DFT results

Crystal, Symmetry, System, Theory, Result
In₅Ga₂P₃As₄, #160, -, r2SCAN, heat of formation -0.4 eV atom⁻¹
NiZrF₆, #225, +0.75% equibiaxial strain in (001), HSE06, mean atomic volume 16 Å3/atom